{"compound": "Mg3ZnW4N8", "space_group": "C2/m", "method": "DFT (PBEsol)", "directionally averaged hole effective mass (harmonic mean) [m0]": 0.428, "MgWN2–ZnWN2 mixing energy (P63/mmc endmembers as reference) [meV atom⁻¹]": -2.198}
{"compound": "hafnium zirconium titanium selenide HfZrTi2Se8", "space_group": "#12", "method": "r2SCAN+D3(BJ)", "volume per atom [Å³/atom]": 23.6}